Simulation summary

tetragonal Rb₂SBr₄ in I4/mmm / MACE-MPA-0+D3(BJ) (machine-learned potential) / Voigt–Reuss–Hill shear modulus: 7.88 GPa / Young's modulus (Voigt–Reuss–Hill average): 19.60 GPa / elastic stiffness coefficient c11: 24.81 GPa / elastic stiffness coefficient c12: 6.60 GPa / elastic stiffness coefficient c13: 7.53 GPa / elastic stiffness coefficient c33: 21.79 GPa
Ca2MgAu4Ga3 in P-4m2 / DFT (r2SCAN) / heat of formation: -0.63 eV per atom
BeMgO2 in I-42d / PET-OMat-S (machine-learned potential) / bulk modulus: 151 GPa
cubic ordered Ba₀.₅Sr₀.₅Zr₀.₅Ti₀.₅O₃ in F4̄3m, +4.5% uniaxial strain parallel to [001] / PET-OMAD-S (machine-learned potential) / volume per atom: 13.5 Å3/atom
2H-TaS₂ in P6₃/mmc / DFT (LDA) / electronic density of states near the Fermi level (within about 0.2 eV): 0.793 states/eV per atom
tetragonal Al₂MnV in P4/mmm, -1.5% (001) biaxial strain / PBEsol+SOC / electronic density of states near the Fermi level (within about 0.2 eV): 0.707 states/eV per atom / highest spin moment of any atom: 2.372 Bohr magnetons / largest single-atom μ_orb (magnitude): 0.021 Bohr magnetons
tetragonal PdIr₃Ce₂Si₄ in P4̄m2, P = 2.5 GPa / DFT-PBEsol / volume per atom: 16.6 Å3/atom
trigonal Zn₅CaSe₂Te₄ in P3m1 / DFT-PBEsol / electron effective mass: 0.11 m_0
monoclinic AuAg₇Ca₂P₄ in Pm, +2.4% (001) biaxial strain / SevenNet-l3i5 (machine-learned potential) / energy difference ΔE with respect to the unstrained lattice: 6.247 meV per atom / average in-plane stress (tensile positive): 2.132 GPa
tetragonal Ga₅IrTi in P4/mmm / DFT-PBEsol / electronic density of states near the Fermi level (within about 0.2 eV): 0.475 states/eV per atom
Tl2ZnF4 in I4/mmm / PET-MAD-S 1.6 (machine-learned potential) (remark: without LO-TO splitting) / highest Γ-point phonon frequency: 383 cm⁻¹
Sb2TeO6 in Cmce / revM11 / calculated smallest direct gap: 7.247 eV / median of the optical transition energies: 13.11 eV